First-principles data

[LAK on r2SCAN geometries] InGaZnO4 in the amorphous phase, O atom (bonded to 2 In, 1 Ga and 1 Zn; 3.41 Å from the defect) at interstitial H (charge -1; as H on metal; nearest metals Zn at 1.7 Å, In at 1.9 Å, Zn at 2.7 Å, In at 2.9 Å and Ga at 3.3 Å) (remark: such values missed their lab check; a learned potential made the glass; usually not the lowest form at this charge; includes a lasting rearrangement of the glass): ¹⁷O quadrupolar coupling constant C_Q = 1.27 MHz